Simulation summary

Crystal; Symmetry; System; Functional; Remark; Formation energy [eV per atom]; expt.
C4H10Te; P1; -; r2SCAN+D3(BJ); -; -0.13; -
Y₂TaNbO₈; P1̄; -; MACE-MPA-0 (machine-learned potential); -; -3.35; -
BaBiCuS3; Cmcm; -; r²SCAN; -; -1.10; -
Ca₂AlNbO₆; Fm3̄m; -; BEEF-vdW; -; -3.04; -
Ga₂Al₄Sb₃As₃; Cm; -; MACE-MPA-0 (machine-learned potential); -; -0.26; -
Na₂PbSiSe₄; I4̄2m; -; rVV10; -; -0.73; -
MoSeTe; C2/m; -; optB88-vdW; -; -0.25; -
CdSnO3; Pnma; -; MACE-MPA-0 (machine-learned potential); -; -1.56; -
HgCdZnSe3; Imm2; -; PBEsol; -; -0.46; -
Ta₃Y₂S₆; R32; -; PBEsol; -; -1.38; -
VSn2S3Te2Se; Cm; -; MS0; doubtful: it includes the strain energy of another functional's geometry; -0.38; -
EuMg2La; Fm-3m; -; PET-OMat-S (machine-learned potential); -; -0.10; -
Zr2TaMoGe2; Pmc21; -; PBEsol; -; -0.71; -
MgMnSn₂O₆; R3; -; r2SCAN+rVV10; doubtful: it includes the strain energy of another functional's geometry; -2.16; -
MgZrPd; P6̄2m; -; MS0; -; -0.54; -
Zn₆SSeTe₄; Cm; -; LDA; doubtful: it includes the strain energy of another functional's geometry; -0.36; -
VW₂Se₄Te₂; P3m1; -; HSE06; doubtful: it includes the strain energy of another functional's geometry; -0.53; -
SmZn₂Ge₂; I4/mmm; -; PET-OMat-S (machine-learned potential); doubtful: it relaxed to a cell whose proportions differ from the given one's by over 8%; -0.39; -
SrZnSi; Pnma; -; PBEsol; -; -0.40; -
Po₃Sb₂; R3̄m; -; HSE06+D3(BJ); doubtful: it includes the strain energy of another functional's geometry; -0.03; -
Zr₃S₄Te₂; C2/m; -; optB88-vdW; -; -1.52; -
PbFBr; Cmcm; relaxed from Cmcm; rVV10; -; -1.83; -
Ba₂IrAu; R3m; -; revTPSS; doubtful: it includes the strain energy of another functional's geometry; -0.18; -
Pb₃ZrTiRuO₉; Amm2; -; PBEsol; -; -1.96; -
CdBi₂S₄; R3̄m; -; MS1; doubtful: it includes the strain energy of another functional's geometry; -0.34; -
HfZr2Pt2NiAl3; Imm2; -; PBEsol; -; -0.93; -
KLaTi₂O₆; Amm2; -; SevenNet-0 (machine-learned potential); -; -3.09; -
AuInGa4Se8; P-42m; -; optB86b-vdW; doubtful: it includes the strain energy of another functional's geometry; -0.47; -
Mg₃Y₄Ag; P4/mmm; -; HSE06; doubtful: it includes the strain energy of another functional's geometry; -0.20; -
MgCd₃ZnS₃Se₂; P1; ordered P1 structure with 47% unlike-atom pairs; HSE06; -; -0.94; -
Ta2MnS2Se4; P3m1; -; r2SCAN+rVV10; -; -0.81; -
Cu₃AsSe₄; Pmn2₁; -; vdW-DF3-opt2; doubtful: it includes the strain energy of another functional's geometry; -0.09; Cu3AsSe4 (I-42m): formation enthalpy = -157.2 kJ/mol (298 K, EMF)